{"formula": "Mg3BeS4 (magnesium beryllium sulfide)", "sg": "No. 166", "xc": "WC", "electron band mass [mₑ]": 0.38}
{"formula": "MgHg2Zn2S5 (magnesium mercury zinc sulfide)", "sg": "No. 44", "xc": "PBEsol+D3(BJ)", "V/N [Å3/atom]": 22.0}
{"formula": "intermetallic Ca2Pd3Al", "sg": "No. 166", "xc": "MS-B86bl", "DOS within ~0.2 eV of E_F [states/eV per atom]": 0.388}
{"formula": "YSc2GaO (yttrium scandium gallium oxide)", "sg": "No. 123", "xc": "AM05", "DOS within ~0.2 eV of E_F [states/eV per atom]": 0.647}
{"formula": "Ga2AlBAs4", "sg": "I-42m", "xc": "r2SCAN", "electron band mass [mₑ]": 0.33}
{"formula": "LiLa2AuO2Te2", "sg": "P-4m2", "case": "+1.5% biaxial strain in the (001) plane, other dimensions held", "xc": "r2SCAN+D3(BJ)", "remark": "without LO-TO splitting", "top zone-centre optical mode [1/cm]": 401}
{"formula": "HgF2", "sg": "Pnma", "case": "+3% uniaxial strain along [100], other dimensions held", "xc": "PET-OMAD-S+D3(BJ) (machine-learned potential)", "remark": "without LO-TO splitting", "top zone-centre optical mode [1/cm]": 365}
{"formula": "SrPbSn2O6 (strontium lead tin oxide)", "sg": "No. 146", "xc": "HISS", "calculated bandgap energy [eV]": 4.23}
{"formula": "Ti4Ni4In2BiSb", "sg": "No. 82", "case": "(001) biaxial strain, ε = -0.5%", "xc": "HSE06", "lowest Γ-point phonon frequency excluding acoustic modes (imaginary reported as negative) [1/cm]": 92.53}
{"formula": "Cs4BiSb3N4", "sg": "Cm", "xc": "PBEsol", "V/N [Å3/atom]": 35.7}
{"formula": "intermetallic VGa", "sg": "No. 63", "xc": "r2SCAN", "length of lattice vector a [Å]": 2.693, "b [Å]": 10.04, "lattice parameter c [Å]": 4.116, "density ρ [g/cc]": 7.200, "nearest-neighbor distance averaged over all atoms [Å]": 2.528, "shortest V–neighbor distance in the first coordination shell [Å]": 2.528}
{"formula": "intermetallic MgIrZn", "sg": "No. 107", "xc": "HISS", "calculated bandgap energy [eV]": 0.00}